With HSE06-D3//r2SCAN+rVV10, we obtain for SiF4 on the 2×1 Ge(100) surface, each dimer half OH- and half H-terminated, with the OH ends all on one side of the row (coverage 0.78 per nm², intact) (remark: not checked against measurements) a binding energy to the surface (negative if bound) of -0.59 eV.

Calculations on pyridine adsorbed on fluorinated wurtzite ZnO(0001), with 5.6 bridging F per nm² (coverage 0.92 per nm², intact) with rev-vdW-DF2//r2SCAN+rVV10 (remark: not checked against measurements; the slab has an unscreened polarization field; a bond of the surface opens) yield a binding energy to the surface (negative if bound) of -1.36 eV.

Calculations on adsorbed CH3 on Rh(111) (cyclopentadienyl precoverage 1.9 nm⁻²) (1.57 nm² cell) with RPBE//rev-vdW-DF2 (remark: the same calculation in rev-vdW-DF2 missed its lab check on clean surfaces) yield a ΔE_ads (negative for stable adsorption) of -1.43 eV.

Calculations on Mo(CH2CHCHCH2)3 on the (110) surface of molybdenum precovered with 9.1 oxygen atoms per nm² (1.75 nm² cell) with optB88-vdW//rev-vdW-DF2 (remark: the same calculation in rev-vdW-DF2 missed its lab check on clean surfaces) yield a ΔE_ads (negative for stable adsorption) of -2.24 eV.

With rev-vdW-DF2//r2SCAN+rVV10, we obtain for RuCp2 adsorbed on GaN(10-10), with one F on each top Ga and one H on each top N (coverage 1.01 per nm², intact) (remark: not checked against measurements; the gap nearly closes, so it's sensitive to the cell and method) a binding energy to the surface (negative if bound) of -0.48 eV.

With HSE06-D3//r2SCAN+rVV10, we obtain for GaMe3 adsorbed on bare diamond(100), with symmetric dimers (2×1) (coverage 0.99 per nm², intact) (remark: the same calculation in r2SCAN+rVV10 missed its lab check; partly dissociated, with a bond stretched by over 18%; at best metastable, as a reacted form is lower in r2SCAN+rVV10) a binding energy to the surface (negative if bound) of -3.23 eV.

Calculations on WCl6_ad on the Si termination of tetragonal WSi2(112) already bearing Cl adatoms at an areal density of 6.4 nm⁻² (1.24 nm² cell) with rev-vdW-DF2 (remark: this method missed its lab check on clean surfaces; the surface itself rearranges; it may split as it lands; a ligand has nearly left the adsorbed molecule; the layer has a lower arrangement that the search missed; may include a further rebuilding of the surface) yield a ΔE_ads (negative for stable adsorption) of -0.69 eV.

Calculations on trisilylamine adsorbed on bare β-Si3N4(0001) (coverage 0.67 per nm², intact) with RPBE-D3//r2SCAN+rVV10 (remark: not checked against measurements; the surface is metastable, as it has a lower form; at best metastable, as a reacted form is lower in r2SCAN+rVV10) yield a binding energy to the surface (negative if bound) of -2.30 eV.

With r2SCAN+rVV10//rev-vdW-DF2, we obtain for NH3 adsorbed on the Al/Ru-terminated RuAl(110) surface (remark: the same calculation in rev-vdW-DF2 missed its lab check; the slab's lower magnetic state isn't used) a ΔE_ads (negative for stable adsorption) of -1.17 eV.

With RPBE//rev-vdW-DF2, we obtain for Cu(acac)2 adsorbed on Al-terminated θ-CuAl2(001) precovered with 1.6 CH3CH(CH2)CH3 per nm² (1.83 nm² cell, acac: acetylacetonate) (remark: the same calculation in rev-vdW-DF2 missed its lab check on clean surfaces; the surface itself rearranges; a bond is so stretched that an adsorbate may be little more than its pieces; the layer rearranges into a lower form than its reference; an adsorbed state may be short-lived; it may split as it lands) a ΔE_ads (negative for stable adsorption) of -2.08 eV.

Calculations on ZnEt2 adsorbed on hydroxylated rutile SnO2(110), with 4.7 terminal OH and 4.7 bridging OH per nm² (coverage 0.78 per nm², intact) with r2SCAN+rVV10 (remark: not checked against measurements; the gap nearly closes, so it's sensitive to the cell and method; depends on the slab's thickness; at best metastable, as a reacted form is lower in r2SCAN+rVV10) yield a binding energy to the surface (negative if bound) of -0.70 eV.

Calculations on Ru(EtCp)(dmpd) adsorbed on Ru(10-15) precovered with 5.9 NH per nm² (1.69 nm² cell, dmpd: 2,4-dimethylpentadienyl) with r2SCAN+rVV10//rev-vdW-DF2 (remark: the same calculation in rev-vdW-DF2 missed its lab check on clean surfaces; the layer rearranges into a higher form than its reference, and a lower one may exist; the search may have missed a lower arrangement of the layer) yield a ΔE_ads (negative for stable adsorption) of -2.38 eV and a shift in adsorption energy vs. the clean surface (positive if weaker) of 2.32 eV.

Calculations on Sc(MeCp)3 adsorbed on Al/Sc-terminated Al3Sc(111) precovered with 6.9 CH3 per nm² (2.03 nm² cell) with RPBE//rev-vdW-DF2 (remark: the same calculation in rev-vdW-DF2 missed its lab check on clean surfaces) yield a ΔE_ads (negative for stable adsorption) of 0.39 eV.

With optB88-vdW//rev-vdW-DF2, we obtain for Ni(Me-amd)2 adsorbed on Al/Ni-terminated NiAl(110) precovered with 11.0 H per nm² (1.64 nm² cell, Me-amd: N,N'-dimethylacetamidinate) (remark: the same calculation in rev-vdW-DF2 missed its lab check on clean surfaces) a ΔE_ads (negative for stable adsorption) of -3.58 eV and a shift in adsorption energy vs. the clean surface (positive if weaker) of -0.08 eV.

Calculations on NH2 adsorbed on InP(100)-(2×2), ending in P dimers with one H each (coverage 0.72 per nm², intact) with RPBE-D3//r2SCAN+rVV10 (remark: not checked against measurements; a self-trapped state could be lower; the gap nearly closes, so it's sensitive to the cell and method; at best metastable, as a reacted form is lower in r2SCAN+rVV10) yield a binding energy to the surface (negative if bound) of -1.51 eV.

Calculations on CO2 on nickel-terminated δ-Ni2Si(100) (axes b < a < c) with a pre-existing CO coverage of 5.7 per nm² (1.05 nm² cell) with RPBE//rev-vdW-DF2 (remark: the same calculation in rev-vdW-DF2 missed its lab check on clean surfaces) yield a ΔE_ads (negative for stable adsorption) of 0.16 eV.

Calculations on MoI3* on Si-terminated Mo3Si(110) precovered with 17.7 Si*/nm² (1.35 nm² cell) with r2SCAN+rVV10//rev-vdW-DF2 (remark: the same calculation in rev-vdW-DF2 missed its lab check on clean surfaces; the surface itself rearranges; the search may have missed a lower arrangement of the layer) yield a ΔE_ads (negative for stable adsorption) of -4.90 eV and a shift in adsorption energy vs. the clean surface (positive if weaker) of 0.09 eV.

With HSE06-D3//r2SCAN+rVV10, we obtain for SiMe3Cl adsorbed on bare amorphous HfO2 (coverage 0.84 per nm², intact) (remark: not checked against measurements; one small patch, and a learned potential made the glass; at best metastable, as a reacted form is lower in r2SCAN+rVV10) a binding energy to the surface (negative if bound) of -1.22 eV.

With rev-vdW-DF2//r2SCAN+rVV10, we obtain for Ru(EtCp)2 adsorbed on bare β-Ga2O3(010) (coverage 0.73 per nm², intact) (remark: not checked against measurements; the surface is metastable, as it has a lower form) a binding energy to the surface (negative if bound) of -1.31 eV.

With r2SCAN+rVV10//rev-vdW-DF2, we obtain for I atom adsorbed on Ir(111) at a PF3 precoverage of 2.9 nm⁻² (1.03 nm² cell) (remark: the same calculation in rev-vdW-DF2 missed its lab check on clean surfaces) a ΔE_ads (negative for stable adsorption) of -3.27 eV and a shift in adsorption energy vs. the clean surface (positive if weaker) of 0.08 eV.

With rev-vdW-DF2, we obtain for WF6 adsorbed at the bare WC(0001) surface terminated by W atoms (coverage 1.14 per nm², intact) (remark: the same calculation in r2SCAN+rVV10 missed its lab check; at best metastable, as a reacted form is lower in r2SCAN+rVV10) a binding energy to the surface (negative if bound) of -1.56 eV.

Calculations on RuCp2 adsorbed on AlN(0001), with three F for every four top Al atoms (coverage 1.00 per nm², intact) with r2SCAN+rVV10 (remark: not checked against measurements; the slab has an unscreened polarization field; a bond of the surface opens) yield a binding energy to the surface (negative if bound) of -1.93 eV.

Calculations on HI adsorbed on the Si/Ti-terminated Ti5Si3(0001) surface with RPBE//rev-vdW-DF2 (remark: the same calculation in rev-vdW-DF2 missed its lab check; the program warned about an electronic state; some starts fell apart, so it may be short-lived) yield a ΔE_ads (negative for stable adsorption) of -0.24 eV.

With optB88-vdW//rev-vdW-DF2, we obtain for SiH2Cl2 adsorbed on Si-terminated CoSi2(111) precovered with 5.4 Co per nm² (1.12 nm² cell) (remark: the same calculation in rev-vdW-DF2 missed its lab check on clean surfaces; an adsorbed state may be short-lived; it may split as it lands) a ΔE_ads (negative for stable adsorption) of -2.27 eV.

With ωB97M-V//r2SCAN+rVV10, we obtain for WCl5 adsorbed on bare GaAs(110) (coverage 0.74 per nm², intact) (remark: the same calculation in r2SCAN+rVV10 missed its lab check) a binding energy to the surface (negative if bound) of -1.74 eV.

Calculations on atomic F adsorbed on Al/Ir-terminated IrAl(110) precovered with 11.7 F per nm² (1.02 nm² cell) with RPBE//rev-vdW-DF2 (remark: the same calculation in rev-vdW-DF2 missed its lab check on clean surfaces; the surface itself rearranges; the layer rearranges into a lower form than its reference; an adsorbed state may be short-lived; the layer has a lower arrangement that the search missed; may include a further rebuilding of the surface) yield a ΔE_ads (negative for stable adsorption) of -3.84 eV and a shift in adsorption energy vs. the clean surface (positive if weaker) of 0.27 eV.

Calculations on Co(iPr-amd)2 adsorbed on Co/Si-terminated CoSi(100) precovered with 5.1 Cl per nm² (1.56 nm² cell, iPr-amd: N,N'-diisopropylacetamidinate) with RPBE//rev-vdW-DF2 (remark: the same calculation in rev-vdW-DF2 missed its lab check on clean surfaces; includes a transfer of charge that depends on the cell, and is probably overstated; may be bound too weakly, as this method favours another spin) yield a ΔE_ads (negative for stable adsorption) of 0.07 eV.

Calculations on SiH3N(CH3)2 adsorbed on Si-terminated MnP-type RhSi(011) (axes b < a < c) precovered with 3.8 N(CH3)2 per nm² (1.58 nm² cell) with r2SCAN+rVV10//rev-vdW-DF2 (remark: the same calculation in rev-vdW-DF2 missed its lab check on clean surfaces; an adsorbed state may be short-lived; it may split as it lands) yield a ΔE_ads (negative for stable adsorption) of -0.41 eV.

Calculations on SiHCl3 adsorbed on Si(111), with one Cl on each top Si atom (coverage 0.87 per nm², intact) with RPBE-D3//r2SCAN+rVV10 (remark: not checked against measurements) yield a binding energy to the surface (negative if bound) of -0.26 eV.

Calculations on aniline adsorbed on α-quartz SiO2(0001) with 9.7 F per nm² (coverage 0.70 per nm², intact) with ωB97M-V//r2SCAN+rVV10 (remark: not checked against measurements) yield a binding energy to the surface (negative if bound) of -0.63 eV.

Calculations on NH2 adsorbed on a bare GaP(110) slab (coverage 0.80 per nm², intact) with rev-vdW-DF2//r2SCAN+rVV10 (remark: the same calculation in r2SCAN+rVV10 missed its lab check) yield a binding energy to the surface (negative if bound) of -1.84 eV.

Calculations on C2H2 adsorbed on bare monoclinic ZrO2(-111) (coverage 0.75 per nm², intact) with ωB97M-V//r2SCAN+rVV10 yield a binding energy to the surface (negative if bound) of -1.06 eV.